Computed values

| crystal | space group | experiment | theory | remark | formation energy [eV per atom] |
|---|---|---|---|---|---|
| CaCu2Si | P6_3/mmc | - | LDA | - | -0.35 |
| Bi2Te3 | C2/m | Bi2Te3 (R-3m): formation enthalpy = -77.4 kJ/mol (298 K) | r2SCAN+rVV10 | doubtful: it includes the strain energy of another functional's geometry | -0.20 |
| PtPdSn4 | P4/mmm | - | SOGGA | - | -0.49 |
| Hf2PtH2 | I4/mmm | - | r2SCAN+SOC | - | -0.73 |